Crystal  Symmetry  Case  Method  Remark  Result
Pb₃Zr₅O  #193  neutral Pb vacancy, 36-atom host supercell  DFT-PBEsol  -  N(E) within ~0.4 eV of EF 0.629 states/eV per atom
(100)-oriented Ga₂IrRuSr surface  #119  film 6.4 angstroms in thickness  DFT-PBEsol  -  specific surface energy 1.62 J/m2
Mg2CdZn2O5  I-4m2  Li substituting for Cd, 1 in 5  r2SCAN-L  doubtful: it includes the strain energy of another functional's geometry  ΔE_sub 0.15 eV
Ni4In3Bi3  Pm  Mn substituting for Ni (site 3 of 4), 25% Mn  PBEsol+DMFT  -  long-time d-shell moment in the paramagnet (maximum over sites) 3.259 μB; maximum instantaneous local moment of a d shell 3.447 μB
(101)-oriented Ni₃Pt₂Fe₂ surface  #139  film 7.8 angstroms in thickness  DFT-PBEsol  -  avg. NN distance rNN 2.432 angstrom; slab thickness between the outermost nuclei 7.016 angstrom; shortest interatomic distance 2.353 angstrom
(110)-oriented ordered PdIn₀.₇₅Al₀.₂₅ surface  #123  film 8.9 angstroms in thickness  DFT (r2SCAN)  -  N(E) within ~0.2 eV of EF 0.374 states/eV per atom
InAuMg  #216  -  TASK  -  N(E) within ~0.2 eV of EF 0.355 states/eV per atom; ⟨vF⟩ 11.75 10⁵ m/s
monocalcium aluminate  #11  substitutional Nb on the Al site (site 2 of 2), site fraction 1/8  mBEEF  -  total spin magnetic moment of the cell 2 μB
Nb5Se4  I4/m  Si substituting for Nb (7-fold site), 1 in 15  OFR2  -  N(E) within ~0.4 eV of EF 0.516 states/eV per atom
Co₂PuSi₂  #69  substitutional Pt on the Co site, site fraction 1/12  MACE-MPA-0 (machine-learned potential)  -  ΔE_sub -0.75 eV
Zn₈Ir  -  (100) slab, ~8 Å thick ({110} of the parent cubic lattice), outermost Zn replaced by Hg  HISS+SOC  -  calculated band-gap energy 0.00 eV
Ir7Ga  Fm-3m  Ni substituting for Ir (next to 12 Ir), 3.57% Ni  r2SCAN+SOC  -  N(E) within ~0.4 eV of EF 0.836 states/eV per atom